{"formula": "TaNbWMo", "sg": "F-43m", "xc": "DFT (r2SCAN)", "elastic tensor component C44 [GPa]": 54.34, "ν_H": 0.364, "isotropic aggregate V_P [km s⁻¹]": 4.969, "transverse sound velocity v_t of the polycrystalline aggregate [km s⁻¹]": 2.297, "Debye temperature from elastic wave velocities [K]": 300.9}